Computed values

Li1 O3 Rb1 Si1 (space group Cc) | HSE06 | calculated energy gap 6.35 eV
In6 Mo1 O12 (space group R-3), temperature: 300 | r2SCAN | relative weight of four-phonon processes in the scattering of heat-conducting phonons at room temperature (r2SCAN Boltzmann transport) 11 %
Al1 Ca1 Cu4 (space group Cmmm) | r2SCAN | magnetic moment per atom 0.00 μ_B/atom
LiCrSe2 (space group P-3m1) | r2SCAN | me* 0.75 m₀
Cu1 Pt7 Sc4 Zr4 (space group P4/mmm), wavelength: 633, thickness: 10 | PBEsol, for the best-conducting or the mean polarisation (remark: above a zero of ε1 at 2.62 eV that is too damped to count) | lowest plasmon excitation energy (polarization-averaged or polarized along the best-conducting direction) 12.76 eV
Au1 Cd1 Cl1 Se1 (space group C2/m) | r²SCAN, of the electrons alone, at long wavelengths | refractive index anisotropy (Δn) 0.182 | optical refractive index 2.484
F2 Na3 (space group P-3m1) | PBE | cell volume per atom 17.1 Å3/atom
Ba1 Pd1 Si3 (space group I4mm) | r²SCAN with the coupling to phonons | electronic heat capacity coefficient γel (r2SCAN functional) 6.68 mJ/(mol K²)
Th4SbTe3 (space group Im-3m) | r2SCAN | solar absorptance of a flat surface 52 % | Q_LSP (−ε′/ε″) at 800 nm 0.13 | reflectivity at 800 nm 52 % | visible light transmission (VLT) at 10 nm film thickness 36 % | 800 nm reflectivity contrast between light polarizations 0 points | intermediate-to-maximum principal plasma frequency ratio 1
B1 Ca2 N2 (space group I4/mmm) | r2SCAN | cell volume per atom 13.8 Å3/atom
Nd8 O19 Se9 Ti8 (space group P4/mmm) | r2SCAN | density 5.68 g/cm3 | E_hull (compound itself excluded from the hull) 25 meV/atom
Hg1 Rb1 Sc1 Se3 (space group C2/m) | r²SCAN+rVV10 | cell volume per atom 30.7 Å3/atom